Q: What does PBEsol give for Mn₂Pd₂Sr₂SiGe₃ (space group C2)?
A: The atomic volume is 18.7 Å3/atom.

Task: estimate the PBEsol+D3(BJ) result for CuCNTe (space group R3m).
Answer: hole effective mass (harmonic mean over directions) 0.300 m0

Q: What does mBJ give for AlCrH₆ (space group R-3) (remark: doubtful)?
A: The hole effective mass (harmonic mean over directions) is 3.432 m0.

Q: What does AM05 give for CrRu2Ga (space group Fm-3m) (on the lattice of CrMn2Ga) (remark: without LO-TO splitting)?
A: The highest phonon wavenumber at q = 0 (without LO–TO splitting) is 311 cm⁻¹.

Task: estimate the PET-OMAD-S (machine-learned potential) result for Y₂B₃C (space group Imm2).
Answer: atomic volume 11.1 Å3/atom

Task: estimate the MACE-MPA-0 (machine-learned potential) result for In₂Ti₆N (space group P4/mmm).
Answer: lowest zone-centre optic mode frequency (negative when imaginary) 103.4 cm⁻¹

Task: estimate the HSE06 result for GaSrNaF₆ (space group P312).
Answer: unit-cell parameter a 5.492 Å, lattice parameter c 5.080 Å and ρ 3.684 g/cm³

Task: estimate the r2SCAN result for Ti₂Si (space group P4/nmm).
Answer: atomic volume 15.7 Å3/atom

Task: estimate the rVV10 result for AlInSe₃ (space group C2/m).
Answer: lowest zone-centre optic mode frequency (negative when imaginary) 35.37 cm⁻¹

Task: estimate the r2SCAN result for Zr4In3 (space group P6/mmm).
Answer: heat of formation -0.39 eV atom⁻¹

Task: estimate the N12 result for AgCuIn2Te4 (space group I-42m).
Answer: atomic volume 31.6 Å3/atom

Task: estimate the PBEsol result for In₂BaTeSe₃ (space group C2) (-2% biaxial strain in the (100) plane).
Answer: E_strained − E_unstrained 4.095 meV atom⁻¹ and average in-plane stress (σ_xx + σ_yy)/2 (tensile > 0) -1.072 GPa